First-principles data

At the r2SCAN meta-GGA level, a neutral Hg vacancy (site 3 of 3) in CdHg3Zn3Te7 [R3m] (42-atom cell, from the pure elements) (remark: doubtful) shows a formation energy of 1.44 eV.
At the TM level, a neutral B-on-Se antisite defect (B_Se) in a sheet of BSe (36-atom cell, B-rich) (remark: doubtful: it includes the strain energy of another functional's geometry) shows a formation energy of 2.75 eV.
At the r²SCAN+D3(BJ) level, a neutral Cd-site vacancy (V_Cd) in CdIn₂S₂Se₂ [C2] (35-atom cell, from the pure elements) (remark: doubtful: it includes the strain energy of another functional's geometry) shows a formation energy of 4.09 eV.
At the DFT (PBEsol) level, a neutral C-on-N antisite defect (C_N) (site 1 of 2) in Zr₈Ge₂C₃N₃ [P-3m1] (48-atom cell, from the pure elements) shows a formation energy of 1.67 eV.
At the DFT-LDA level, a neutral Li interstitial in Sr2Zn2Sb2O [P63/mmc] (42-atom cell, from the pure elements) (remark: doubtful: it includes the strain energy of another functional's geometry) shows a formation energy of -0.29 eV.
At the PET-MAD-S 1.6 (machine-learned potential) level, neutral C in an interstitial position (Cᵢ) in rhombohedral Po (32-atom cell, from the pure elements) shows a formation energy of 5.62 eV.
At the r2SCAN meta-GGA level, a neutral Ni-on-Co antisite defect (Ni_Co) (11-fold site) in Fe₂Co₂PtNi [P3m1] (36-atom cell, from the pure elements) shows a formation energy of -0.20 eV.
According to OFR2, a neutral Cu self-interstitial (Cuᵢ) in RuCu₃Al₆ [P3m1] (40-atom cell, from the pure elements) (remark: doubtful: it includes the strain energy of another functional's geometry) has a formation energy of -0.33 eV.
At the vdW-DF2 level, a neutral Ni-site vacancy (V_Ni) in ScNi₂P₂ [I4/mmm] (25-atom cell, from the pure elements) (remark: doubtful: it includes the strain energy of another functional's geometry) shows a formation energy of -0.44 eV.
According to DFT-LDA, a neutral Al vacancy in IrAlF6 [R-3] (32-atom cell, from the pure elements) (remark: doubtful: it includes the strain energy of another functional's geometry) has a formation energy of 10.03 eV.
At the SOGGA level, a neutral Pt-site vacancy (V_Pt) in ZrMnPt₂ [P4/mmm] (32-atom cell, from the pure elements) (remark: doubtful: it includes the strain energy of another functional's geometry) shows a formation energy of 3.25 eV.
At the PET-OMat-S (machine-learned potential) level, a neutral Ga self-interstitial (Gaᵢ) in Mg₂GaGe [P2₁/m] (32-atom cell, from the pure elements) shows a formation energy of 0.94 eV.